DFT results

We ran PBE on Cs2MnS2 (space group Ibam) and found that its crystallographic density D_x is 3.84 g cm⁻³ and its crystal binding energy relative to isolated atoms is 3.31 eV/atom. We ran r²SCAN+rVV10 on NbCo2Pt (space group I-4m2) and found that its crystallographic density D_x is 12.56 g cm⁻³, its crystal binding energy relative to isolated atoms is 6.03 eV/atom and its total DOS at the Fermi energy is 0.489 per eV per atom. We ran r2SCAN on Ba2Mn2Bi2O (space group P6_3/mmc) and found that its crystallographic density D_x is 6.71 g cm⁻³, its energy relative to competing phases is -49 meV per atom and its crystal binding energy relative to isolated atoms is 3.82 eV/atom. When ZnPt(CN)4 (space group P4/nmm) is calculated with r2SCAN, the crystallographic density D_x is 3.38 g cm⁻³, the energy relative to competing phases is 240 meV per atom and the crystal binding energy relative to isolated atoms is 5.57 eV/atom. When BPO3F2 (space group Cc) is calculated with PBE, the crystallographic density D_x is 2.37 g cm⁻³, the energy relative to competing phases is -9 meV per atom and the crystal binding energy relative to isolated atoms is 5.49 eV/atom. When RbBaTaSe4 (space group P21/m) is calculated with PBE, the crystallographic density D_x is 4.68 g cm⁻³, the energy relative to competing phases is -126 meV per atom and the crystal binding energy relative to isolated atoms is 4.38 eV/atom. When Li2MgPb5 (space group C2/m) is calculated with r2SCAN, the crystallographic density D_x is 8.33 g cm⁻³, the energy relative to competing phases is 61 meV per atom, the crystal binding energy relative to isolated atoms is 2.50 eV/atom and the total DOS at the Fermi energy is 0.37 per eV per atom. When calcite LuBO3 (space group R-3c) is calculated with r²SCAN+U, the crystallographic density D_x is 6.89 g cm⁻³ and the energy relative to competing phases is 13 meV per atom. Experiment gives LuBO3 (phase not stated) a density of 6.9 g/cm³. When CaAl2P2 (space group P6_3/mmc) is calculated with PBEsol, the crystallographic density D_x is 2.47 g cm⁻³. We ran r2SCAN on CsAlTiO4 (space group F-43m) and found that its crystallographic density D_x is 3.25 g cm⁻³, its energy relative to competing phases is 30 meV per atom and its crystal binding energy relative to isolated atoms is 5.95 eV/atom. We ran r2SCAN on HfPtCu (space group Cmcm) and found that its crystallographic density D_x is 14.72 g cm⁻³, its energy relative to competing phases is -2 meV per atom, its crystal binding energy relative to isolated atoms is 6.14 eV/atom and its total DOS at the Fermi energy is 0.36 per eV per atom. When LiRh2NbO6 (space group C2/m) is calculated with r2SCAN, the crystallographic density D_x is 5.62 g cm⁻³, the energy relative to competing phases is 154 meV per atom and the crystal binding energy relative to isolated atoms is 5.28 eV/atom.